Simulation summary

1. AgAl(001) surface in Pmmn, 18.9 Å film: PBEsol surface energy γ 1.54 J/m^2
2. MnFeNi2 in R3m: PBEsol+DMFT largest screened d-shell local moment in the paramagnetic phase 0.648 μB, max. d-shell μ_inst 2.183 μB, QP mass enhancement 1.786
3. NiO in R-3m: PBEsol largest local magnetic moment (spin contribution) 1.307 μB [expt.: ordered moment = 2 μB (rhombohedral, for Ni, neutron diffraction)]
4. CaAuP in P6₃/mmc, As_P, 1 in 8: WC substitution energy E_sub 0.18 eV
5. MoSi₃C₄ in Pmm2, V_Mo[0], 32-atom cell: MS-PBEl density of states within about 0.4 eV of the Fermi energy 0.268 states/eV per atom
6. SrSeO4 in I41/a: rSCAN theoretical minimum direct band gap 4.628 eV
7. Co4Cu3NiP4 in I-42m: vdW-DF2 density of states within about 0.4 eV of the Fermi energy 0.528 states/eV per atom
8. Pd2Au2Bi in P4/mbm, In substituting for Au, 1 in 12: r2SCAN density of states within about 0.4 eV of the Fermi energy 0.387 states/eV per atom
9. Sc₄PtZn₂Ga in R3̄m: HSEsol density of states within about 0.4 eV of the Fermi energy 0.387 states/eV per atom
10. Hf₃P in Cmcm: r2SCAN density of states within about 0.2 eV of the Fermi energy 0.526 states/eV per atom
11. Ag₂La₄HgSn in Pmmm, Pb_Sn, 1 in 4: HSE06 substitution energy E_sub 0.30 eV
12. Cu6InGa in P-6m2: HSE06 density of states within about 0.4 eV of the Fermi energy 0.249 states/eV per atom
13. Mg₂TaPd₉ in P4/mmm, Hᵢ[0], 24-atom cell, from the pure elements: HSE06 (remark: doubtful: it includes the strain energy of another functional's geometry) E_f -0.73 eV
14. La₂NiAg in P2₁/m, Ag_La[0] (next to 3 Ag and 4 Ni), 32-atom cell: PBEsol density of states within about 0.4 eV of the Fermi energy 0.863 states/eV per atom
15. HfRhAs in Pnma, neutral B interstitial, 24-atom cell: HSE06 density of states within about 0.4 eV of the Fermi energy 0.263 states/eV per atom
16. Y₅As₃ in P6₃/mcm, Sc_Y (15-fold site), 1 in 20: HSE06 density of states within about 0.4 eV of the Fermi energy 0.573 states/eV per atom